First-principles data

[GGA-PBEsol] PdNi2Zn3 [P4/mmm]: density of states within about 0.2 eV of the Fermi level = 0.313 states/eV per atom, shear modulus (Hill average) = 66.83 GPa, Young's modulus (Hill average) = 177.3 GPa, elastic constant C11 = 251.9 GPa, elastic constant C12 = 109.7 GPa, elastic constant C13 = 155.3 GPa
[HSE12] tantalum dihydride, film, in (111) orientation,, ~10 Å thick, outermost H replaced by Cl: density of states within about 0.2 eV of the Fermi level = 0.275 states/eV per atom
[r²SCAN] Ti2TaFe [P4/mmm], (1 1 0) slab, film 8.4 angstroms in thickness: density of states within about 0.2 eV of the Fermi level = 0.888 states/eV per atom
[r2SCAN+D3(BJ)] Ti2AlO5 [Cmcm], (0 0 1) slab, film 9.7 angstroms in thickness: density of states within about 0.2 eV of the Fermi level = 0.472 states/eV per atom
[v2-sregTM] Mo3GeSi5 [Imm2]: density of states within about 0.2 eV of the Fermi level = 0.080 states/eV per atom
[rev-vdW-DF2] FeSi, (110) film, about 14 Å thick, with Os for the outermost Fe: density of states within about 0.2 eV of the Fermi level = 0.376 states/eV per atom
[GGA-PBEsol] Zr2CuSi4 [Cmcm], (0 0 1) slab, film 5.5 angstroms in thickness: density of states within about 0.2 eV of the Fermi level = 0.572 states/eV per atom
[GGA-PBEsol] Y2ScGe2 [P4/mbm]: density of states within about 0.2 eV of the Fermi level = 0.769 states/eV per atom, shear modulus (Hill average) = 57.27 GPa, Young's modulus (Hill average) = 140.1 GPa, elastic constant C11 = 167.2 GPa, elastic constant C12 = 38.42 GPa, elastic constant C13 = 51.17 GPa
[rMS-RPBEl] RhIn2 [Fm-3m], (1 1 1) slab, film 3.6 angstroms in thickness (remark: doubtful): density of states within about 0.2 eV of the Fermi level = 0.638 states/eV per atom
[rVV10] ThNiAl [P-62m], (10-10) surface, 6.0 Å film: density of states within about 0.2 eV of the Fermi level = 0.857 states/eV per atom
[HSE] Sr3Ga4 [Immm], (100) surface, 4.3 Å film: density of states within about 0.2 eV of the Fermi level = 0.381 states/eV per atom
[HSE] Ru5Ir [P-62m], (10-10) slab, film 12.1 angstroms in thickness: density of states within about 0.2 eV of the Fermi level = 0.945 states/eV per atom